DFT results

Q: What does HSE06 give for a Si dangling bond (backed by three O) near the interface of SiO2 on Si(110) (model 2) (3.5 Å into the amorphous SiO2 from interface 1) (remark: one site in one model; not converged with the cell's size; this method missed its lab check)?
A: The transition level above valence band of Si (+1/0) is 0.70 eV, the transition level below conduction band of Si (+1/0) is 0.42 eV, the transition level above valence band of amorphous SiO2 (+1/0) is 4.37 eV and the transition level below conduction band of amorphous SiO2 (+1/0) is 3.11 eV.